| crystal | case | method | remark | total ionization cross section at an incident electron energy of 10 eV [Å²] | total ionization cross section at an incident electron energy of 12 eV [Å²] |
|---|---|---|---|---|---|
| gaseous Mo(NtBu)2Br2 | name: dibromobis(tert-butylimido)molybdenum | binary-encounter-Bethe (BEB) theory on Hartree-Fock orbitals with an ωB97M-V threshold | not checked against measurements | 0.184 | 1.16 |